Calculated properties

Calculations on the (100) surface of In5 Mg4 Zn1 (space group P-1) (t<sub>film</sub> = 10.1 Å) with r2SCAN meta-GGA yield a density of states within about 0.2 eV of the Fermi level of 0.353 states/eV per atom.

With r2SCAN+SOC, we obtain for the (10-10) surface of Al3 Ti1 Zr2 (space group P6<sub>3</sub>/mmc) (t<sub>film</sub> = 14.0 Å) a density of states within about 0.2 eV of the Fermi level of 0.969 states/eV per atom.

With r2SCAN meta-GGA, we obtain for a (001) film of CdSn4Se5 (about 15 Å thick ({100} on the underlying cubic axes), with Te for the outermost Se) a density of states within about 0.2 eV of the Fermi level of 0.271 states/eV per atom.

Calculations on the (010) surface of Y3Ni2Si2 (space group Immm) (8.1 Å film) with GGA-PBEsol yield a density of states within about 0.2 eV of the Fermi level of 0.956 states/eV per atom.

With HSE06 hybrid DFT, we obtain for the (100) surface of Ag2 Ba1 Sn2 (space group I4/mmm) (t<sub>film</sub> = 7.2 Å) a density of states within about 0.2 eV of the Fermi level of 0.493 states/eV per atom.

With rMS-RPBEl, we obtain for the (110) surface of Ag5 Pt1 (space group P4/mmm) (t<sub>film</sub> = 8.0 Å) a density of states within about 0.2 eV of the Fermi level of 0.366 states/eV per atom.

Calculations on the (10-10) surface of Ru1 Ti4 (space group R-3m) (t<sub>film</sub> = 5.1 Å) with GGA-PBEsol yield a density of states within about 0.2 eV of the Fermi level of 1.655 states/eV per atom.

With GGA-PBEsol, we obtain for the (001) surface of Au3CuIn (space group Pmmn) (15.6 Å film) a density of states within about 0.2 eV of the Fermi level of 0.435 states/eV per atom.

Calculations on Bi1 Ga2 Sn2 (space group I4/mmm) with GGA-PBEsol yield a density of states within about 0.2 eV of the Fermi level of 0.536 states/eV per atom.

Calculations on Ca1 Ga2 Pd1 Pt1 (space group P4/nmm) with DFT-LDA yield a density of states within about 0.2 eV of the Fermi level of 0.463 states/eV per atom.

Calculations on the (100) surface of Al1 In1 Zr2 (space group I4/mmm) (t<sub>film</sub> = 6.5 Å) with optB88-vdW yield a density of states within about 0.2 eV of the Fermi level of 1.037 states/eV per atom.

Calculations on the (110) surface of Sc2IrCo (space group Fm-3m) (4.4 Å film) with r2SCAN meta-GGA yield a density of states within about 0.2 eV of the Fermi level of 0.911 states/eV per atom, a spin polarisation near the Fermi level of -40.26 % and a largest spin moment on one atom of 1.543 μB.

With WC, we obtain for a (001) film of Ta3GeSi5 (about 13 Å thick ({0001} on the underlying hexagonal axes), with Pt for the outermost Si) a density of states within about 0.2 eV of the Fermi level of 0.538 states/eV per atom.

Calculations on a (11-20) thin film of N1 Sn1 Ti2 (slab thickness of about 8 Å, indexed in the ordered cell, Sn atoms nearest the surface replaced with Pb) with GGA-PBEsol yield a density of states within about 0.2 eV of the Fermi level of 0.655 states/eV per atom.

With HSE06+D3(BJ), we obtain for Sb1 Se4 Ti1 (space group C2/m) a density of states within about 0.2 eV of the Fermi level of 0.272 states/eV per atom.

With r2SCAN+SOC, we obtain for the (100) surface of C2 La3 Si2 (space group I4/mmm) (t<sub>film</sub> = 7.6 Å) a density of states within about 0.2 eV of the Fermi level of 0.723 states/eV per atom.

Calculations on the (001) surface of HfCrAl4 (space group Pmma) (13.1 Å film) with HSE06 hybrid DFT yield a density of states within about 0.2 eV of the Fermi level of 0.274 states/eV per atom, a spin polarisation near the Fermi level of 20.48 % and a largest spin moment on one atom of 3.707 μB.

Calculations on S2 Se2 Sn1 V1 (space group Pm) with r2SCAN meta-GGA yield a density of states within about 0.2 eV of the Fermi level of 0.391 states/eV per atom, a spin polarisation near the Fermi level of 69.97 % and a largest spin moment on one atom of 1.326 μB.

With GGA-PBEsol, we obtain for the (110) surface of CoPd3 (space group P4/mmm) (5.7 Å film) a density of states within about 0.2 eV of the Fermi level of 1.542 states/eV per atom, a spin polarisation near the Fermi level of -50.84 % and a largest spin moment on one atom of 2.147 μB.

Calculations on the (100) surface of YNiO3 (space group Pnma) (11.0 Å film) with r2SCAN+rVV10 yield a density of states within about 0.2 eV of the Fermi level of 0.117 states/eV per atom, a spin polarisation near the Fermi level of 99.37 % and a largest spin moment on one atom of 0.958 μB.

Calculations on Rh2NiAl (space group Fm-3m) with DFT-LDA yield a density of states within about 0.2 eV of the Fermi level of 1.332 states/eV per atom, a mean Fermi velocity of 2.027 10⁵ m/s, a spin polarisation near the Fermi level of -32.18 % and a largest spin moment on one atom of 0.684 μB.

Calculations on hcp Sn (space group P6<sub>3</sub>/mmc) with LDA (VWN) yield a density of states within about 0.2 eV of the Fermi level of 0.511 states/eV per atom and a mean Fermi velocity of 12.30 10⁵ m/s.

Calculations on the (110) surface of Ag1 Hf1 Zr1 (space group P4/mmm) (t<sub>film</sub> = 4.5 Å) with GGA-PBEsol yield a density of states within about 0.2 eV of the Fermi level of 1.337 states/eV per atom.

Calculations on the (10-10) surface of N1 Ta1 W1 (space group P31m) (t<sub>film</sub> = 9.0 Å) with r2SCAN+D3(BJ)-ATM yield a density of states within about 0.2 eV of the Fermi level of 0.546 states/eV per atom.

Calculations on the (11-20) surface of P1 Pd1 Sr1 (space group P6<sub>3</sub>/mmc) (t<sub>film</sub> = 8.2 Å) with r2SCAN meta-GGA yield a density of states within about 0.2 eV of the Fermi level of 0.622 states/eV per atom.

With r2SCAN meta-GGA, we obtain for a (11-20) film of RhCo3Pt (about 8 Å thick, with Ir for the outermost Rh) a density of states within about 0.2 eV of the Fermi level of 0.914 states/eV per atom, a spin polarisation near the Fermi level of -45.73 % and a largest spin moment on one atom of 2.159 μB.

With optB88-vdW, we obtain for La1 Mg8 (space group I4/mmm) a density of states within about 0.2 eV of the Fermi level of 0.372 states/eV per atom.

Calculations on the (001) surface of Ag1 In4 (space group I4/m) (t<sub>film</sub> = 4.9 Å) with HSE06 hybrid DFT (remark: doubtful) yield a density of states within about 0.2 eV of the Fermi level of 0.594 states/eV per atom.

With GGA-PBEsol, we obtain for the (100) surface of As1 Sc1 Te1 (space group P4/nmm) (t<sub>film</sub> = 7.8 Å) a density of states within about 0.2 eV of the Fermi level of 0.181 states/eV per atom.

Calculations on Ti4SnC2P (space group P-6m2) with HSE06 hybrid DFT yield a density of states within about 0.2 eV of the Fermi level of 0.239 states/eV per atom.

With GGA-PBEsol, we obtain for the (110) surface of Al1 Au6 Pd2 (space group C2/m) (t<sub>film</sub> = 8.7 Å) a density of states within about 0.2 eV of the Fermi level of 0.412 states/eV per atom.

With GGA-PBEsol, we obtain for the (10-10) surface of EuCdSn (space group P63mc) (16.9 Å film) (remark: doubtful) a density of states within about 0.2 eV of the Fermi level of 2.216 states/eV per atom.